{"formula": "monoclinic CaSc₃SbTe₄", "sg": "P2₁/m", "xc": "r2SCAN", "crystallographic density D_x [g/cm^3]": 4.89, "energy above the convex hull of competing phases [meV atom⁻¹]": 9, "E_coh per atom [eV per atom]": 4.34}
{"formula": "monoclinic KWOF₅", "sg": "Cm", "xc": "r2SCAN+rVV10", "crystallographic density D_x [g/cm^3]": 4.73, "E_coh per atom [eV per atom]": 5.04}
{"formula": "Ta2BC", "sg": "Pmmn", "xc": "r2SCAN", "crystallographic density D_x [g/cm^3]": 14.25, "E_coh per atom [eV per atom]": 8.21, "total density of states (TDOS) at E_F [per eV per atom]": 0.20}
{"formula": "rhombohedral CoTi₃S₆", "sg": "R-3", "xc": "r2SCAN", "crystallographic density D_x [g/cm^3]": 3.82, "energy above the convex hull of competing phases [meV atom⁻¹]": -5, "E_coh per atom [eV per atom]": 5.06, "total density of states (TDOS) at E_F [per eV per atom]": 0.39}
{"formula": "triclinic (S₂F₃)(As₂F₁₁)", "sg": "P1", "xc": "r2SCAN+D4", "crystallographic density D_x [g/cm^3]": 2.94, "energy above the convex hull of competing phases [meV atom⁻¹]": 79}
{"formula": "orthorhombic Na₆Pt₃H₁₀", "sg": "Fmmm", "xc": "r2SCAN", "crystallographic density D_x [g/cm^3]": 4.62, "energy above the convex hull of competing phases [meV atom⁻¹]": 10, "E_coh per atom [eV per atom]": 2.89}
{"formula": "cubic YbNi₄In", "sg": "F-43m", "xc": "r2SCAN", "crystallographic density D_x [g/cm^3]": 10.35, "energy above the convex hull of competing phases [meV atom⁻¹]": -26, "E_coh per atom [eV per atom]": 4.14, "total density of states (TDOS) at E_F [per eV per atom]": 0.82}
{"formula": "monoclinic Tl₂ZnBr₄", "sg": "P2₁", "xc": "r2SCAN+rVV10", "crystallographic density D_x [g/cm^3]": 5.95, "energy above the convex hull of competing phases [meV atom⁻¹]": -20, "E_coh per atom [eV per atom]": 2.76}